Calculated properties

Crystal & Symmetry & System & Method & Volume [Å³ per atom] \\
\hline
WTiO$_4$ & Cmmm, no. 65 & (100) in-plane biaxial strain of -0.5% & GGA-PBE & 11.0 \\
Rb$_2$Pd$_3$Te$_4$ & Fddd, no. 70 & - & rev-vdW-DF2 & 31.6 \\